[SevenNet-0 (machine-learned potential)] Zr3TaAl2C2 (space group Cm): energy of formation = -0.66 eV per atom
[DFT-r2SCAN] Sr3As2 (space group Immm), (010) surface, 8.9 Å film: ionization potential = 3.15 eV
[DFT-HSE06] Heusler YCu2In(110) surface (space group No. 225), 6.9 Å film: work function = 3.65 eV
[DFT-HSE06] MgAg2GeO4 (space group I-4), (100) surface, 5.0 Å film: calculated smallest direct gap = 2.547 eV
[SG4] Mo3S2Se4, 2D sheet (remark: doubtful): electron affinity = 3.46 eV
[DFT-HSE06] BaScAuS3 (space group No. 63), neutral S vacancy (VS) (3-fold site), 36-atom cell, from the pure elements (remark: doubtful: it includes the strain energy of another functional's geometry): defect formation energy = 1.68 eV
[rMS-RPBEl] LaScAgGa (space group No. 216): density of states within about 0.4 eV of the Fermi level = 0.857 states/eV per atom
[DFT-PBEsol] YScIn4N6 (space group No. 12): mean electron mass = 0.11 electron masses
[rev-vdW-DF2] MgRh4Ge6(001) surface (space group No. 121), 13.6 Å film: calculated band gap = 0.00 eV
[DFT-PBEsol] Sr2AsCl (space group R-3m), (11-20) surface, 11.1 Å film: surface energy = 0.72 J/m²
[DFT (LDA)] BeHgS2 (space group R3m), (11-20) surface, 7.5 Å film: electron affinity = 4.49 eV
[DFT-r2SCAN] Au8InSn2(100) surface (space group No. 12), 14.7 Å film (remark: doubtful): density of states within about 0.2 eV of the Fermi level = 0.374 states/eV per atom
[DFT-HSE06] Pd4Au2Cu5 (space group C2/m), (100) surface, 12.8 Å film: work function = 4.68 eV
[DFT-r2SCAN] NiAgAl3 (space group No. 156), neutral Ag antisite on the Ni site (AgNi), 45-atom cell: density of states within about 0.4 eV of the Fermi level = 0.213 states/eV per atom
[DFT (LDA)] CoTeI (space group C2/m), sheet, 2 layers: calculated smallest direct gap = 0.471 eV
[DFT-HSE06] AgCu2Sn4(10-11) surface (space group No. 166), 3.7 Å film: calculated band gap = 0.00 eV
[DFT-r2SCAN] ordered Sn0.4Ge0.6 (space group No. 15): lattice constant a = 6.031 Å, lattice constant b = 30.38 Å, lattice constant c = 4.260 Å
[optB88-vdW] Ti2Ir6B (space group No. 225), Sc on the Ti site (ScTi), 1 in 8: density of states within about 0.4 eV of the Fermi level = 0.370 states/eV per atom
[rev-vdW-DF2] La8Bi3Te4Se (space group No. 166), W on the Bi site (WBi), 1 in 6: density of states within about 0.4 eV of the Fermi level = 0.461 states/eV per atom
[DFT-HSE06] ZrCuGa (space group Pnma): density of states within about 0.4 eV of the Fermi level = 0.518 states/eV per atom
[DFT-r2SCAN] Ag4Al5 (space group I4/mmm), (100) surface, 4.3 Å film (remark: doubtful): density of states within about 0.2 eV of the Fermi level = 0.222 states/eV per atom
[vdW-DF-cx] Ta3W3Mo (space group No. 8), neutral Ta vacancy (VTa) (site 3 of 3), 28-atom cell, from the pure elements (remark: doubtful: it includes the strain energy of another functional's geometry): defect formation energy = 4.24 eV
[DFT-PBEsol] ZrIr2In (space group No. 139): volume = 16.8 Å³ per atom
[DFT-HSE06] In2Al5GeSb6 (space group No. 1), close pair (remark: doubtful: it includes the strain energy of another functional's geometry): interaction energy of the pair (negative for attraction) = 0.089 eV
[r²SCAN-L] Ba2SrCaSeS3 (space group Pm) (remark: doubtful: it includes the strain energy of another functional's geometry): energy of formation = -2.31 eV per atom
[DFT-r2SCAN] Zr3Ni4Bi2Sb2 (space group No. 121): hole mass (harmonic mean over directions) = 0.556 m_e
[r²SCAN+D3(BJ)-ATM] ordered Ga0.5Al0.5As (space group No. 156), neutral Ga vacancy (VGa) (site 1 of 3), 48-atom cell (remark: doubtful: the moment doesn't fit the electron count, so bands are partly filled on this k-mesh): net spin moment of the cell = 1.11 μB, largest spin moment on one atom = 0.259 μB
[DFT-HSE06] LiO(001) surface (space group No. 62), 9.2 Å film: mean distance to the nearest neighbour = 1.702 Å, distance between the film's outermost nuclei = 7.496 Å, shortest distance between two atoms = 1.464 Å
[DFT (LDA)] ordered Cd0.3Hg0.1Zn0.6S (space group No. 6) (remark: doubtful: it includes the strain energy of another functional's geometry): energy of mixing from Hg2Zn3S5 and Cd2Zn3S5 in the R3m structure = -1.397 meV/atom
[DFT-r2SCAN] Pb2CGe(11-20) surface (space group No. 160), 6.1 Å film: mean distance to the nearest neighbour = 2.193 Å, distance between the film's outermost nuclei = 5.451 Å, shortest distance between two atoms = 1.294 Å
[mBEEF] LaY4Ag (space group No. 123), Cd on the Ag site (CdAg), 1 in 4: density of states within about 0.4 eV of the Fermi level = 1.431 states/eV per atom
[PBEsol+SOC] EuSeS (space group Cm): net moment = 1.99 μB per atom